{"formula": "ZnO (zinc oxide)", "case": "interstitial zirconium (Zr_i) diffusion, charge state +4", "xc": "RPA+ on r²SCAN's orbitals", "remark": "In r2SCAN another form that isn't compact lies up to 0.4 eV below the one that the barrier counts from; this method missed its lab check", "migration barrier (within the (0 0 1) plane) [eV]": 1.45}
{"formula": "SiC", "case": "interstitial gallium (Ga_i) diffusion, 4H, charge state +3", "xc": "CCSD(T) embedded in RPA+", "remark": "this method missed its lab check", "migration barrier (within the (0 0 1) plane) [eV]": 1.65}
{"formula": "t-Te", "case": "vacancy-mediated tellurium self-diffusion, path: the easiest", "xc": "HSE06 on a learned potential's paths", "migration barrier [eV]": 0.31}
{"formula": "SrO", "case": "Sr migration by the vacancy mechanism, rock-salt, charge -2", "xc": "r2SCAN meta-GGA", "remark": "not checked against measurements", "migration barrier (one hop, over the shortest distance, 3.65 Å) [eV]": 1.80}
{"formula": "Au", "case": "gold-vacancy-assisted migration of gold-site cobalt", "xc": "r2SCAN meta-GGA", "migration barrier (in all three dimensions) [eV]": 0.60, "top of the highest hop in which the guest moves [eV]": 0.60, "activation energy of diffusion [eV]": 1.04, "vacancy formation energy [eV]": 0.46, "solute-vacancy binding energy (positive if they attract) [eV]": 0.01, "lab value": "Au (Fm-3m): activation energy of diffusion 42 kcal/mol (for Co)"}
{"formula": "TiO2", "case": "F migration by the interstitial mechanism, anatase, charge +1", "xc": "RPA+ on HSE06's orbitals", "remark": "At the highest saddle the closed shell isn't the lowest electronic state; In earlier runs, with structures that HSE06 relaxed itself, its barrier was 3.18 eV, so r2SCAN's may not suit this or the later methods; this method missed its lab check", "migration barrier (within the (0 0 1) plane) [eV]": 2.72}
{"formula": "delta-AuSn", "case": "vacancy-mediated gold self-diffusion, path: the easiest", "xc": "r²SCAN on a learned potential's paths", "migration barrier [eV]": 0.56}
{"formula": "Ga2O3", "sg": "C2/m", "case": "F migration by the vacancy mechanism, β-phase, on O's site, paired with a vacancy of O, charge +3", "xc": "HSE06 hybrid DFT", "remark": "The guest and the vacancy have formal charges of one sign, so they may repel, and be kept together only by the definition", "migration barrier (along [0 1 0]) [eV]": 1.34, "top of the highest hop in which the guest moves [eV]": 1.34}
{"formula": "GaP (gallium phosphide)", "case": "interstitial beryllium (Be_i) diffusion, charge state +2", "xc": "HSE06 hybrid DFT", "migration barrier (in all three dimensions) [eV]": 0.98}
{"formula": "ordered inverse spinel Mg2TiO4", "case": "interstitial magnesium (Mg_i) diffusion, ion charge: 2, path: the easiest", "xc": "HSE06 on a learned potential's paths", "migration barrier [eV]": 0.25}
{"formula": "Si3N4", "case": "nitrogen-vacancy-assisted migration of nitrogen-site oxygen, β-phase, charge state +2", "xc": "HSE06 hybrid DFT", "remark": "At the highest saddle the closed shell isn't the lowest electronic state; this method missed its lab check", "migration barrier (along [0 0 1]) [eV]": 5.27}
{"formula": "HfO2 (hafnium oxide)", "case": "interstitial zirconium (Zr_i) diffusion, monoclinic, charge state +4", "xc": "RPA+ on HSE06's orbitals", "remark": "this method missed its lab check", "migration barrier (along [1 0 0]) [eV]": 2.44}
{"formula": "BAs", "case": "interstitial hafnium (Hf_i) diffusion, zinc-blende, charge state +2", "xc": "HSE06 hybrid DFT", "remark": "r2SCAN's value in the smaller cell, where this and the later corrections are taken, differs from the larger cell's by 0.24 eV; this method missed its lab check", "migration barrier (in all three dimensions) [eV]": 2.42}
{"formula": "Si", "case": "silicon-vacancy-assisted migration of silicon-site gallium, charge state 0, unpaired electrons: 1", "xc": "r2SCAN meta-GGA", "migration barrier (in all three dimensions) [eV]": 1.36, "top of the highest hop in which the guest moves [eV]": 0.24}
{"formula": "AlN (aluminum nitride)", "case": "nitrogen-vacancy-assisted migration of nitrogen-site phosphorus, charge state +1", "xc": "HSE06 hybrid DFT", "migration barrier (within the (0 0 1) plane) [eV]": 4.97, "top of the highest hop in which the guest moves [eV]": 3.62}
{"formula": "InGaAs2 (indium gallium arsenide)", "sg": "P-4m2, no. 115", "case": "interstitial chlorine (Cl_i) diffusion, ordered zinc-blende, charge state -1", "xc": "HSE06 hybrid DFT", "remark": "The lowest form's or the saddle's largest moves, in the smaller cell and then in HSE06, add up to over 0.8 Å, so HSE06's value is less sure", "migration barrier (within the (0 0 1) plane) [eV]": 0.51}
{"formula": "SiGe", "case": "Ta migration by the interstitial mechanism, ordered zinc-blende, charge +1, unpaired electrons: 2", "xc": "HSE06 hybrid DFT", "migration barrier (in all three dimensions) [eV]": 2.04}
{"formula": "thortveitite-type Sc2Ge2O7", "sg": "C2/m, no. 12", "case": "vacancy-mediated scandium self-diffusion, ion charge: 3, path: the easiest", "xc": "HSE06 on a learned potential's paths", "migration barrier [eV]": 1.77}
{"formula": "ZnSe (zinc selenide)", "case": "interstitial hafnium (Hf_i) diffusion, charge state +4", "xc": "RPA+ on HSE06's orbitals", "remark": "In r2SCAN a form with the displaced host atom further from the guest, or the host further rearranged, lies up to 0.1 eV below the lowest compact form; this method missed its lab check", "migration barrier (in all three dimensions) [eV]": 0.95}
{"formula": "ZnTe", "case": "Ti migration by the interstitial mechanism, zinc-blende, charge +1, unpaired electrons: 3", "xc": "HSE06 hybrid DFT", "remark": "this method missed its lab check", "migration barrier (in all three dimensions) [eV]": 1.48}
{"formula": "BN", "case": "Mo migration by the interstitial mechanism, zinc-blende, charge +2", "xc": "r2SCAN meta-GGA", "remark": "this method missed its lab check", "migration barrier (in all three dimensions) [eV]": 1.78}
{"formula": "stannite Cu2CoSnS4", "case": "vacancy-mediated copper self-diffusion, ion charge: 1, path: the easiest", "xc": "r²SCAN on a learned potential's paths", "migration barrier [eV]": 0.99}
{"formula": "MgO (magnesium oxide)", "case": "interstitial tin (Sn_i) diffusion, charge state +4", "xc": "HSE06 hybrid DFT", "migration barrier (in all three dimensions) [eV]": 3.30}
{"formula": "SnO2 (tin oxide)", "case": "interstitial calcium (Ca_i) diffusion, rutile, charge state +2", "xc": "RPA+ on r²SCAN's orbitals", "remark": "this method missed its lab check", "migration barrier (along [0 0 1]) [eV]": 0.26}